Computed values

| compound | symmetry | case | theory | remark | result |
|---|---|---|---|---|---|
| CuAl | C2/m, No. 12 | nitrogen in an interstitial position (Nᵢ), unit cell angle β = 125° | RPBE | not checked against measurements; a lower pair with a displaced host atom isn't counted | formation energy relative to the most stable N site in the extreme Cu-rich limit, where a native defect has zero formation energy 0.12 eV; formation energy relative to the most stable N site in the extreme Al-rich limit, where a native defect has zero formation energy 0.52 eV; E_f − E_f,min for N sites at mid-range chemical potentials 0.32 eV |
| OsSi | Pm-3m, No. 221 | defect formed when N substituted on the Os site rearranges | PBEsol | not checked against measurements; a host atom left its site as it relaxed | formation energy relative to the most stable N site in the extreme Os-rich limit, where a native defect has zero formation energy 2.33 eV; formation energy relative to the most stable N site in the extreme Si-rich limit, where a native defect has zero formation energy 0.00 eV; E_f − E_f,min for N sites at mid-range chemical potentials 0.04 eV |
| Al3Nb | I4/mmm | interstitial N next to a vacancy of Al, vacancy on the 2b Al site, D022 structure | PBEsol | not checked against measurements | formation energy relative to the most stable N site in the extreme Al-rich limit, where a native defect has zero formation energy 2.48 eV; formation energy relative to the most stable N site in the extreme Nb-rich limit, where a native defect has zero formation energy 0.29 eV; E_f − E_f,min for N sites at mid-range chemical potentials 0.80 eV |
| CaSi | Cmcm, No. 63 | nitrogen–vacancy defect pair (Nᵢ–V_{Ca}) | PBEsol | not checked against measurements | formation energy relative to the most stable N site in the extreme Ca-rich limit, where a native defect has zero formation energy 3.12 eV; formation energy relative to the most stable N site in the extreme Si-rich limit, where a native defect has zero formation energy 0.57 eV; E_f − E_f,min for N sites at mid-range chemical potentials 1.85 eV |
| Al₂Ti | Cmmm, No. 65 | nitrogen–vacancy defect pair (Nᵢ–V_{Al}), Al vacancy on Wyckoff position 4j, cell setting a < b | PBEsol | not checked against measurements | formation energy relative to the most stable N site in the extreme Al-rich limit, where a native defect has zero formation energy 1.72 eV; formation energy relative to the most stable N site in the extreme Ti-rich limit, where a native defect has zero formation energy 0.99 eV; E_f − E_f,min for N sites at mid-range chemical potentials 1.36 eV |
| Al₆Re | Cmcm, No. 63 | nitrogen–vacancy defect pair (Nᵢ–V_{Re}) | PBEsol | not checked against measurements | formation energy relative to the most stable N site in the extreme Al-rich limit, where a native defect has zero formation energy 0.00 eV; formation energy relative to the most stable N site in the extreme Re-rich limit, where a native defect has zero formation energy 2.48 eV; E_f − E_f,min for N sites at mid-range chemical potentials 1.18 eV |